r2SCAN+rVV10 gives a free-standing SnO$_2$(110) thin film (rutile, P42/mnm, 5 cation layers) (bare) (remark: not checked against measurements) a mean cation Bader charge Q$_B$ in cation layer 1 from the surface, averaged over the upper and lower faces of 2.52 e, a mean cation Bader charge Q$_B$ in cation layer 2 from the surface, averaged over the upper and lower faces of 2.60 e and a mean cation Bader charge Q$_B$ in cation layer 3 from the surface, averaged over the upper and lower faces of 2.60 e. HSE06 (partly with r2SCAN force constants) + T-matrix and Boltzmann transport gives a substitutional Sc impurity (Sc$_\text{Si}$) in Si (charge +1, Sc relaxed off the site, no free-carrier scattering) (remark: the same calculation in r2SCAN missed its lab check on dopants that give free carriers; rough, as its electronic state depends on the k-points; rough, as it relaxed to another structure than r2SCAN's; that move may be an artifact of one k-point; rough, as its distortion may be an artifact of one k-point) a k$_L$ (300 K, defect conc. 1e17 cm⁻³) of 172 W/(m·K), a κ$_L$ at 300 K with 1 × 10¹⁸ defects/cm³ of 162 W/(m·K), a lattice heat conductivity for 1 × 10¹⁹ defects per cubic centimeter at 300 K of 119 W/(m·K) and a lattice thermal conductivity at 300 K for a defect concentration of 1 × 10²⁰ cm⁻³ of 52.7 W/(m·K). one-shot HSE06 on r2SCAN+rVV10 orbitals and geometries predicts that a freestanding (110)-oriented nonpolar Pbcn HfO$_2$ thin film with a thickness of 2 cation layers (indexed on a 4.9 × 5.7 × 5.2 Å cell, bare) (remark: not checked against measurements) has a surface energy (mean of both faces) of 1.4 J m⁻², an excess energy over the monoclinic bulk crystal (space group P21/c) of 913.4 meV per cation and an energy of the parent bulk crystal relative to the bulk monoclinic (P21/c) phase of 65.4 meV per cation. ωB97X-D3(BJ) gives the gas-phase ligand-exchange reaction Ga(C$_2$H$_5$)$_3$ + Si$_2$H$_6$ → GaH(C$_2$H$_5$)$_2$ + CH$_3$CH$_2$SiH$_2$SiH$_3$ a reacting Ga-C bond length in reactant 1 of 1.98 angstrom, a Mayer bond index for the Ga-C bond that reacts in the first reactant of 1.01, a Hirshfeld charge of Ga in the first reactant of 0.50 e, a R_Si–H (reacting bond in reactant 2) of 1.49 angstrom, a BO_Mayer(Si–H) of the reacting bond in reactant 2 of 0.95 and a reaction-site Si charge in the second reactant from Hirshfeld population analysis of 0.2 e.